First-principles data

Cl6Fr2InSc in Fm-3m, (110) face, 11.6 Å thin film; HSE06; electron affinity: 2.76 eV
B2Cr5P in Fmmm, Mo replacing Cr (9-fold site), 1 out of 20; r2SCAN; density of states within about 0.4 eV of the Fermi level: 0.912 states/eV per atom
AgBa2LiP2 in P-6m2, (11-20) face, 11.1 Å thin film; r2SCAN+D3(BJ)-ATM+SOC; electron affinity: 2.45 eV
PbSnS2 in P3m1, neutral S vacancy (next to 3 Pb), 36-atom cell; rev-vdW-DF2; density of states within about 0.4 eV of the Fermi level: 0.128 states/eV per atom
PuOs2Si2 in I4/mmm, (100) surface, 4.1 Å film; PBEsol+SOC; work function: 4.44 eV
Cu2In3Y3 in P-62m; PBEsol; bulk modulus: 74 GPa
Al2O7Si2 in C2/m, (010) face, 8.1 Å thin film; PBEsol; ionization energy: 7.67 eV
Mo5N6Ti in I4/mmm; TM; density of states within about 0.4 eV of the Fermi level: 0.341 states/eV per atom
AlMoV6 in Pm-3, neutral Mo-on-vanadium antisite, 32-atom cell, chemical potentials of the pure elements; mBEEF (remark: doubtful: it includes the strain energy of another functional's geometry); formation energy: -0.19 eV
Ag2BeSiTe4 in I-4, Sn replacing Si, 1 out of 4; HSE06; substitution energy: -0.22 eV
hexagonal tricobalt nitride, Al replacing Co, 1 out of 18; SOGGA; density of states within about 0.4 eV of the Fermi level: 1.194 states/eV per atom; spin polarisation near the Fermi level: -47.60 %; net spin moment of the cell: 14.36 μB; largest spin moment on one atom: 1.100 μB
GaMgNiRu in F-43m; r2SCAN; lattice constant a: 5.959 Å